Simulation summary

Within HSE06 on r2SCAN geometries, a Zn atom (bonded to 3 O at 1.84 to 1.96 Å) in amorphous InGaZnO4 with a low mass density of 4.75 g cm⁻³ (quenched structure 7, no defects) (remark: such values missed their lab check; a learned potential made the glass) is found to have a ⁶⁷Zn quadrupolar coupling constant C_Q of 53.3 MHz.